Formula & Symmetry & Method & Remark & Energy of formation [eV per atom] \\
\hline
AlFe$_6$Si & #187 & MS2 & doubtful: it includes the strain energy of another functional's geometry & -0.16 \\
Mo$_3$PtS$_7$Te & #6 & HSE06+D3(BJ) & doubtful: it includes the strain energy of another functional's geometry & -0.65 \\
ordered Al$_{0.5}$Ga$_{0.5}$ & #221 & r²SCAN & - & 0.16 \\
PbGe4 & R-3m & GGA-PBEsol & - & 0.12 \\
Hf$_5$Sb$_4$ & #87 & mBEEF & doubtful: it includes the strain energy of another functional's geometry & -0.45 \\
Ag$_4$MgSn & #216 & PET-OMat-S (machine-learned potential) & - & -0.06 \\
Cr$_6$PdRu & #200 & MACE-MPA-0 (machine-learned potential) & - & 0.15 \\
NbNi$_7$ & #225 & MS-PBEl & doubtful & -0.06 \\
Co$_3$Fe$_2$Ga & #12 & BLYP & doubtful: it includes the strain energy of another functional's geometry & 0.01 \\
Bi$_2$Sb$_2$Sc$_2$Te$_9$ & #8 & optPBE-vdW & doubtful: it includes the strain energy of another functional's geometry & -0.52 \\
Cu$_4$MgZr & #216 & AM05 & doubtful: it includes the strain energy of another functional's geometry & -0.16 \\
Fe3CoPt4 & C2/m & r²SCAN & doubtful: it includes the strain energy of another functional's geometry & -0.31 \\
Au$_2$CaGe$_2$Sc & #164 & HSE & doubtful: it includes the strain energy of another functional's geometry & -0.70 \\
Mo$_2$TaTiW$_2$ & #139 & vdW-DF-cx & doubtful: it includes the strain energy of another functional's geometry & -0.14 \\
ordered In$_{0.75}$Ga$_{0.25}$As$_{0.5}$Sb$_{0.5}$ & #25 & GGA-PBEsol & - & -0.13 \\
N$_7$Ti$_5$WZr & #160 & LDA & doubtful: it includes the strain energy of another functional's geometry & -2.13 \\
B$_2$Fe$_3$Pu & #191 & GGA-PBEsol & doubtful & -0.47 \\
H$_5$ScSn & #71 & HSE & doubtful: it includes the strain energy of another functional's geometry & 0.12 \\
Hg$_2$MgS$_3$ & #8 & PET-OMat-S (machine-learned potential) & - & -0.55 \\
NiRh$_5$ & #123 & AM05 & doubtful: it includes the strain energy of another functional's geometry & 0.02 \\
NbTa4PtAl2 & Pm & r²SCAN & - & -0.37 \\
Cd$_2$SeSn$_3$Te$_4$ & #160 & r²SCAN & doubtful: it includes the strain energy of another functional's geometry & -0.34 \\
NaHg2InS4 & Cm & GGA-PBEsol & - & -0.48 \\
Hg$_2$Te$_3$Zn & #164 & r²SCAN & - & -0.10 \\